Formula & Symmetry & Case & Method & Shortest interatomic distance from Ti in the bulk crystal (charge state +1) [angstrom] & Löwdin atomic charge on Ti in the bulk (q = +1) [e] & Hirshfeld moment on the Ti atom in the bulk crystal (q = +1) [μB] \\
\hline
silicon & Fd$\bar{3}$m & titanium interstitial at the 90° Shockley partial, Burgers vector 1/6⟨112⟩, line along ⟨110⟩, glide plane (111), core structure: glide set, with the single-period reconstruction, one defect per 15.4 Å of line & r2SCAN meta-GGA & 2.47 & 0.51 & 1.41 \\